DFT results

Zr4C5 (I4/m, tetragonal) / GGA-PBEsol / enthalpy of formation 0.0 eV/atom
Li2CaOTe (P4/mmm, tetragonal) / BLYP / enthalpy of formation -1.8 eV/atom
In2GaAsSb2 (P3m1) / MACE-MPA-0 (machine-learned potential) / enthalpy of formation -0.2 eV/atom
Li4CuNI2 (Immm) / HSE / enthalpy of formation -0.8 eV/atom
BeCd2Zn2Te5 (Imm2, orthorhombic) / r2SCAN+D3(BJ)-ATM+SOC (remark: doubtful: it includes the strain energy of another functional's geometry) / enthalpy of formation -0.5 eV/atom
AgHSe (Aem2, orthorhombic) / mBEEF (remark: doubtful: it includes the strain energy of another functional's geometry) / enthalpy of formation -0.1 eV/atom
Ru3Al2Si (Cmmm, orthorhombic) / MS0 / enthalpy of formation -0.8 eV/atom
ZrS2 (Pca21, orthorhombic) / AM05 / enthalpy of formation -1.4 eV/atom; vs experimental value: ZrS2 (α, P-3m1): formation enthalpy = -577.39 kJ/mol, or -1.9948 eV/atom (298 K)
CdSn3S4 (P4/mmm, tetragonal) / GGA-PBEsol / enthalpy of formation -0.5 eV/atom
ZrGeTe (P4/nmm, tetragonal) / MS0 / enthalpy of formation -0.9 eV/atom
K2SrSnS4 (I-42m, tetragonal) / GGA-PBEsol / enthalpy of formation -1.2 eV/atom
ordered Mg0.25Zn0.75S (P-43m, cubic) / GGA-PBEsol / enthalpy of formation -1.0 eV/atom
Ti3MoGa2 (P4/mmm) / r²SCAN / enthalpy of formation -0.4 eV/atom
Zn2SnSe4 (I-4, tetragonal) / r2SCAN+D3(BJ)-ATM (remark: doubtful: it includes the strain energy of another functional's geometry) / enthalpy of formation -0.6 eV/atom
ordered In0.25Ga0.75P (R3m, rhombohedral) / rSCAN (remark: doubtful: it includes the strain energy of another functional's geometry) / enthalpy of formation -0.5 eV/atom
NaIrTe2 (P-3m1, trigonal) / r²SCAN / enthalpy of formation -0.6 eV/atom
Ga6As5Sb (P-4m2) / r²SCAN / enthalpy of formation -0.4 eV/atom
BaGeS2 (Pm, monoclinic) / r²SCAN / enthalpy of formation -1.4 eV/atom
Ga3AlAs2P2 (Cmm2, orthorhombic) / MS1 / enthalpy of formation -0.5 eV/atom
LaNi2PC (Cmcm, orthorhombic) / rSCAN (remark: doubtful: it includes the strain energy of another functional's geometry) / enthalpy of formation -0.5 eV/atom
TaNbCuNi (P4mm, tetragonal) / rSCAN / enthalpy of formation 0.0 eV/atom
Hf4TaNbC6 (C2/m, monoclinic) / SOGGA11 / enthalpy of formation -1.2 eV/atom
Li2RaGeSe4 (I-42m) / r2SCAN+SOC / enthalpy of formation -1.3 eV/atom
Ta3MoC4 (Pmmm, orthorhombic) / PET-MAD-S 1.6 (machine-learned potential) / enthalpy of formation -0.5 eV/atom
ordered Cd0.6Mg0.4Te (Imm2, orthorhombic) / HSE (remark: doubtful: it includes the strain energy of another functional's geometry) / enthalpy of formation -0.8 eV/atom
Ca2PdCuAl4 (Amm2) / HSE / enthalpy of formation -0.5 eV/atom
HgZnS2 (Pna21) / DFT-LDA (remark: doubtful: it includes the strain energy of another functional's geometry) / enthalpy of formation -0.5 eV/atom
Ga5AlAs6 (P31m, trigonal) / DFT-LDA (remark: doubtful: it includes the strain energy of another functional's geometry) / enthalpy of formation -0.3 eV/atom
MgCd2Zn5Te8 (P3m1, trigonal) / GGA-PBEsol / enthalpy of formation -0.4 eV/atom
TiTaNbRu3 (P4mm) / MACE-MPA-0 (machine-learned potential) / enthalpy of formation -0.4 eV/atom
Zr2SSe3 (P-3m1) / DFT-LDA / enthalpy of formation -1.4 eV/atom
Rb2RuO2Cl4 (I4/mmm, tetragonal) / r2SCAN+D3(BJ) / enthalpy of formation -1.5 eV/atom